DFT results

Calculations on the etch step (*Ge)2(*SiCl)GeCl → the surface without it + GeCl2(g) (GeCl2 leaving, with its neighbour's Cl; once the site has reacted with 1 Cl2) on Si₀.₅Ge₀.₅(100) p(2×2), clean, with buckled (asymmetric) dimers (supercell cross-section 1.22 nm²) with HSE06-D3(BJ)//r2SCAN+rVV10 (remark: its k-points omit Γ, so the gap may be too wide; one random arrangement of the alloy; the saddle covers only part of the step; the saddle may be that of another motion) yield a theoretical energy gap Eg of the thin slab with its surface states at the transition state of 0.93 eV.
With HSE06-D3(BJ)//r2SCAN+rVV10, we obtain for the reaction O-AlMeCl* + H2O → O-AlCl(OH)* + CH4 (co-reactant's ligand exchange; following O-H* + AlMe2Cl → O-AlMeCl* + CH4; the grafted Al is bonded to one O and one OH of the surface) on amorphous HfO₂ surface with 6.7 OH groups per square nanometer (slab area 1.19 nm² per cell) (remark: r2SCAN+rVV10 missed its lab check on barriers; one patch of a glass that a learned potential made; the barrier may be largely the molecule's release from another site) an energy barrier relative to the adsorbed reactants of 1.07 eV, an energy of the transition state with respect to the infinitely separated reactants of 0.32 eV and a reverse barrier from the adsorbed products of 2.32 eV.
Calculations on a substitutional Tc impurity at the Ti site (Tc(Ti)) in tetragonal TiSrO₃ (I4/mcm, tetragonal) (charge 0, spin 3/2, about C1 symmetry, nucleus: Tc with 6 O at 1.97 to 2.00 Å, part of the defect and with the most spin) with DD-PBE0 on HSE06 geometries (remark: not checked against measurements; some of the distortion may be the host's own; the sign means little, as η is near 1) yield a ⁹⁹Tc nuclear quadrupole coupling constant (NQCC), eQV_zz/h of 1.01 MHz.
With r2SCAN+rVV10, we obtain for the etch step (*N)2(*NH)SiH + HCl(g) → (*N)(*NH)SiHCl + *NH (HCl breaking the Si-N back bond (to *N)) on β-Si₃N₄(0001) with 6.0 Si-H and 6.0 NH per nm² (supercell cross-section 1.50 nm²) (remark: charges from the smooth valence density) a Bader charge of the reacting Si atom at the transition state of 2.88 e, a Bader charge of the reacting N atom at the transition state of -1.96 e, a Bader charge of the reacting Cl atom at the transition state of -0.78 e and a Bader charge of the reacting H atom at the transition state of 0.43 e.
With LAK on r2SCAN geometries, we obtain for a Ga atom (bonded to 5 O at 1.88 to 1.95 Å) in indium gallium oxide (amorphous, 1 In per 5 Ga) (defect-free, melt-quenched sample 4) (remark: such values missed their lab check; a learned potential made the glass) a ⁷¹Ga C_Q of -7.9 MHz.
With DD-PBE0 on HSE06 geometries, we obtain for interstitial Si in 4H-SiC (P63mc) (4H polytype, charge +1, spin 1/2, about C1 symmetry) (remark: this charge is never the stable one; probably depends on the cell's size; sensitive to the k-mesh) an integrated spin density summed over all C sites of 0.26 electrons and an integrated spin density summed over all Si sites of 0.74 electrons.
Calculations on CH2CCH(CH2)O adsorbed on Ir(100) with rev-vdW-DF2 yield a net charge of the adsorbed species by Bader analysis of -0.66 e, a ΔΦ_ads at an area of 1.19 nm² per adsorbate of -0.55 eV and a wavenumber of the stiffest harmonic adsorbate mode of 3027 cm-1.
With r2SCAN-D4//ωB97X-D3(BJ), we obtain for the gas-phase protolysis W((CH3)3CN)2(N(CH3)2)2 + CH3OH → W((CH3)3CN)2(N(CH3)2)(CH3O) + HN(CH3)2 (remark: the same calculation in ωB97M-V missed its lab check on transition metals' reaction enthalpies) an enthalpy change of the reaction at 298 K of -29.2 kJ mol⁻¹.
Calculations on an interstitial Ti atom (Tiᵢ) in diamond-cubic Ge (at the measured lattice, charge +1, spin 3/2, about Td symmetry, nucleus: Ge with 4 Ge at 2.43 to 2.45 Å, 5.0 Å from the atom with the most spin, mean of 4 alike) with DD-PBE0 on HSE06 geometries (remark: the isotropic part lacks core polarization) yield a ⁷³Ge isotropic HF parameter a of -6.76 MHz and a b(⁷³Ge) (hyperfine tensor with A∥ = a + 2b) of 0.01 MHz.
Calculations on non-polar orthorhombic (Pbcn) Hf0.5Zr0.5O2 with S on 1.56% of the anion sites (no applied stress, one SQS realization with cell contents Hf₁₆Zr₁₆O₆₃S) with PBEsol (remark: not checked against measurements) yield a minimum pseudocubic lattice parameter of 4.971 Å, a bpc (apc ≤ bpc ≤ cpc) of 5.206 Å and a maximum pseudocubic lattice parameter of 5.691 Å.
Calculations on the CH₃CH₂OH* → CH₃CH₂O* + H* step on the (0001) facet of Ru precovered with 1.3 hfac per nm² (1.59 nm² cell, hfac: hexafluoroacetylacetonate) with optB88-vdW//rev-vdW-DF2 (remark: the same calculation in rev-vdW-DF2 missed its lab check on clean surfaces' barriers; the barrier may be too high, as the path starts above the reactants' lowest state; any barrier to entering the layer is left out) yield an ETS − E(gas-phase reactant) of -0.17 eV.
Calculations on an O atom (bonded to 1 Ga at 1.83 Å, 1 Al at 1.84 Å and 1 Cu at 1.91 Å; bonded to the added Cu; 0.7 Å into the amorphous InGaZnO4 from the interface) at Cu on Ga's site with added H (charge 0; spin moment 1 μB; 1.5 Å into the amorphous InGaZnO4 from the interface) in a stack of amorphous Al₂O₃/amorphous InGaZnO₄ heterostructure with HSE06 (remark: one small model of the interface; includes a wider rearrangement of the stack) yield an IAO-derived net atomic charge q(O) in the ground state of -0.94 e.